Within LDA on r²SCAN+rVV10 geometries, a free-standing (001) slab of tetragonal (P42/nmc) HfO2 with 6 cation layers (indexed on a 3.6 × 3.6 × 5.2 Å cell, with 4 H2O taken up on each face per 25 Å² cell) (remark: not checked against measurements; the film left that phase as it relaxed, and what it became depends on the search) is found to have an excess energy per surface area (mean of both faces, relative to the crystal and free H2O at 0 K) of -2.071 J/m² and an energy relative to the bulk monoclinic (P21/c) phase and free H2O at 0 K of -433.1 meV per cation.